First-principles data

[DFT (r2SCAN)] TiAl3 (space group R-3m, no. 166), V_Ti^0, Ti-rich environment, 36 atoms per supercell: formation energy = 2.53 eV
[BEEF-vdW] Ni3Zn4 (space group P6_3/m, no. 176), V_Ni^0, Ni-rich environment, 28 atoms per supercell (remark: doubtful: it includes the strain energy of another functional's geometry): formation energy = 0.82 eV
[hybrid DFT (HSE06)] MoIr6Rh (space group P-6m2), neutral Rh-on-Ir antisite (site 1 of 2), 24-atom cell, from the pure elements (remark: doubtful: it includes the strain energy of another functional's geometry): formation energy = -0.02 eV
[PET-OMAD-S (machine-learned potential)] Sr2Au4Zn3Ga (space group P-4m2, no. 115), Zn_Au^0 (site 1 of 3), 30-atom supercell, referenced to the pure elements (remark: doubtful): formation energy = 0.59 eV
[DFT (PBEsol)] RbK2IrH6 (space group Fm-3m, no. 225), V_H^0, 30-atom supercell, referenced to the pure elements: formation energy = 1.62 eV
[TPSS] NaZnSb (space group P4/nmm, no. 129), Na_i^0, referenced to the elemental phases, 24 atoms per supercell, biaxial ε∥ = -1.5% in (001) (remark: doubtful: it includes the strain energy of another functional's geometry): formation energy = 1.33 eV
[SOGGA] Li2SrSe2 (space group P-3m1, no. 164), V_Se^0, 30-atom supercell, referenced to the pure elements: formation energy = 4.39 eV
[DFT (PBEsol)] La6SnBi (space group P4/mmm), neutral Sn-on-Bi antisite, 32-atom cell, from the pure elements: formation energy = 0.15 eV